Simulation summary

CaH2PbO2Br2 in Cm, N substituting for O (3-fold site), 1 in 8 by r2SCAN => lattice constant a 11.55 Å, lattice constant b 3.953 Å, lattice constant c 7.347 Å, mean distance from the doped site to its nearest neighbour 1.022 Å, change in volume per atom 0.169 %
Hf$_5$SSe$_8$Te in Cm by HSE06+D3 => lattice constant a 6.485 Å, lattice constant b 18.72 Å, lattice constant c 6.421 Å, density 7.173 g/cm³, mean distance to the nearest neighbour 2.633 Å, β of the conventional cell 90.86 °
L12 Pt$_3$Cr, Li-on-Cr substitution (LiCr), site fraction 1/8 by r2SCAN => lattice constant a 3.889 Å, mean distance from the doped site to its 12 nearest neighbours 2.748 Å, change in volume per atom -0.380 %
baddeleyite-type TiO2 in P21/c, Fe substituting for Ti, 1 in 16 by HSE06 => lattice constant a 4.814 Å, lattice constant b 4.832 Å, lattice constant c 5.070 Å, mean distance from the doped site to its 7 nearest neighbours 2.044 Å, change in volume per atom 0.875 %
zircon-type ScVO4 in I41/amd by HSE06 => lattice constant a 6.775 Å, lattice constant c 6.098 Å; vs experimental value: a = 6.777, c = 6.134 Å (X-ray powder diffraction)
Ta2W9Mo in P-3m1 by r2SCAN => lattice constant a 4.498 Å, lattice constant c 11.06 Å, density 18.10 g/cm³, mean distance to the nearest neighbour 2.740 Å, shortest distance between two atoms 2.724 Å
CaZnSbH in R3m, Sn substituting for Sb, 25% Sn by r2SCAN => lattice constant a 4.283 Å, lattice constant c 16.05 Å, mean distance from the doped site to its 3 nearest neighbours 2.639 Å, change in volume per atom -0.354 %
Bi$_2$AuSb in R-3m by r2SCAN => lattice constant a 4.335 Å, lattice constant c 21.01 Å